CH₂OH adsorbed on the Ir(211) surface with 1.6 preadsorbed acetylacetonate ligands per nm², 1.82 nm² cell, acac: acetylacetonate / RPBE//rev-vdW-DF2 (remark: the same calculation in rev-vdW-DF2 missed its lab check on clean surfaces; the layer has a lower arrangement that the search missed; the search may have missed a lower arrangement of the layer) / formation energy w.r.t. CH₄(g) + H₂O(g) + H₂(g) 1.14 eV
bare Au(111), ordered monolayer of the sulfonic acid C8H18O3S (R-SO3H → RSO3* + ½ H2, R = octyl) / r²SCAN+rVV10 on rev-vdW-DF2 geometries (remark: not checked against measurements; without the herringbone reconstruction; a small difference, which magnifies errors) / incremental reaction energy per added molecule (3.43 → 3.92 nm⁻², negative if exothermic) -1.3 eV / incremental reaction energy per added molecule (3.92 → 4.58 nm⁻², negative if exothermic) -1.5 eV
TaN (space group P6̄m2, #187), Mg_Ta defect, chemical-potential range limited by precipitation of the pure elements or by vacancies forming spontaneously, without other compounds as competing phases / r2SCAN (remark: not checked against measurements) / heat of solution of bulk magnesium at the Ta-rich limit 2.48 eV / heat of solution of bulk magnesium at the N-rich limit -0.18 eV
amorphous oxide with a metal composition of In:Ga:Zn = 1:2:1, O atom (neighbours In at 2.12 Å (which has 5 O), In at 2.18 Å (5 O), In at 2.19 Å (5 O), In at 2.23 Å (6 O); 2.71 Å from the defect) at an O vacancy (charge +2; the missing O was bonded to 2 In, 1 Ga and 1 Zn; nearest metals In at 2.3 Å, In at 2.5 Å, Ga at 2.5 Å, Zn at 2.5 Å and In at 3.3 Å) / r²SCAN with a full core hole (remark: such values missed their lab check; a learned potential made the glass) / O K-edge absorption onset shift relative to the same atom without the defect -0.39 eV / defect-induced shift of the same atom's O K-edge absorption centroid -0.04 eV